Crystal	Functional	Remark	Standard deviation among sites of the thermodynamic charge transition level (0/-2) [eV]	Standard deviation among sites of the thermodynamic charge transition level (0/-1) [eV]	Standard deviation among sites of the thermodynamic charge transition level (-1/-2) [eV]	Standard deviation of ε(0/-2) − E_VBM across sites [eV]	Standard deviation of ε(0/-1) − E_VBM across sites [eV]	Standard deviation of ε(-1/-2) − E_VBM across sites [eV]
interstitial oxygen in low-density amorphous InGaZnO4 (5.53 g/cm³)	HSE06 (relaxed in HSE06)	a learned potential made the glass; not checked against measurements, and a related check on crystals missed	0.26	0.43	0.25	0.33	0.48	0.33